DFT results

When BaCr2Sb2S in P4/mmm is calculated with PET-OMat-S (machine-learned potential), the B0 is 58 GPa. We ran WC on MnFe4Co3 in Cmm2 (+1.5% biaxial strain in the (001) plane) and found that its density of states within about 0.2 eV of the Fermi energy is 1.043 states/eV per atom, its spin polarization P close to the Fermi level is -11.46 % and its largest on-site spin moment is 2.638 μ_B. We ran PBEsol on rhombohedral SrBi2TiO6 in R32 and found that its hole conductivity effective mass (directional harmonic mean) is 0.565 m0. When monoclinic ordered AlP0.5As0.5 in Cm is calculated with GFN1-xTB (tight binding), the lowest optical phonon frequency at Γ (imaginary shown as negative) is 64.41 1/cm. When cubic In in Fm-3m is calculated with RPBE, the second-order elastic constant C44 is 7.05 GPa. When hexagonal TaNbCN in P-6 is calculated with r²SCAN, the average volume per atom is 11.8 Å3/atom. When trigonal MgSiSb2 in P3m1 is calculated with PET-OMat-S (machine-learned potential), the average volume per atom is 31.6 Å3/atom. When La3TiAl2O9 in Cmmm is calculated with r²SCAN, the magnetic moment per atom is 0.07 μB per atom. When IrNi7Si8 in Cm (at 6 GPa) is calculated with PW91, the density of states within about 0.4 eV of the Fermi energy is 0.275 states/eV per atom. We ran PBE on monoclinic PdNi3Ge4 in Pm (under an applied pressure of 3 GPa) and found that its a is 5.474 Å, its cell parameter along the b axis is 3.494 Å, its lattice parameter c is 5.927 Å, its density is 8.394 g/cm3, its mean distance to the closest neighbouring atom is 2.383 Å and its shortest center-to-vertex distance in the Ni coordination polyhedron is 2.319 Å. When orthorhombic CuSn8Sb in C222 is calculated with LDA (remark: doubtful: it includes the strain energy of another functional's geometry), the enthalpy of formation is 0.05 eV atom⁻¹. When trigonal ordered In0.25Ga0.75Se in P3m1 is calculated with PBE+D3 (remark: doubtful: it includes the strain energy of another functional's geometry), the enthalpy of formation is -0.58 eV atom⁻¹. We ran PBEsol on monoclinic EuZnAlP2 in P2/m (remark: doubtful) and found that its density of states within about 0.4 eV of the Fermi energy is 0.489 states/eV per atom and its spin polarization P close to the Fermi level is 44.71 %. When tetragonal CoPd2Ni in P4/mmm (+1.5% biaxial strain parallel to (110)) is calculated with LDA, the magnetic moment per atom is 0.82 μB per atom. We ran MACE-MPA-0 (machine-learned potential) on orthorhombic ScZr3Si4 in Imm2 (+3% biaxial strain parallel to (001)) and found that its average volume per atom is 18.5 Å3/atom. When Ge2BiIn3S8 in C222 is calculated with PET-OMat-S (machine-learned potential), the lowest optical phonon frequency at Γ (imaginary shown as negative) is -144.6 1/cm.